Calculated properties

Calculations on Ru(10-15): cyclo[C(CC)CCC(CH)CHCH]* → cyclo[C(C)CCC(CC)CHCH]* + H* with optB88-vdW//rev-vdW-DF2 (remark: the same calculation in rev-vdW-DF2 missed its lab check) yield an ETS − EIS, with the adsorbed reactant as initial state of 0.92 eV.
With RPBE//rev-vdW-DF2, we obtain for the decomposition of the AlF adsorbate to Al and F adatoms on molybdenum (111) an ETS − EIS, with the adsorbed reactant as initial state of 0.31 eV and an energy of the activated complex relative to the reactant in the gas phase of -2.41 eV.